Calculated properties

Formula & Symmetry & Case & Functional & Remark & Lowest stable charge state q [e] \\
\hline
InAl3As4 & P-43m & Ba on In's site, an ordered alloy & hybrid DFT (HSE06) & not checked against measurements & -1 \\
Al7BN8 & Cm & Au on B's site, an ordered alloy & r²SCAN with HSE06 band edges & - & -2 \\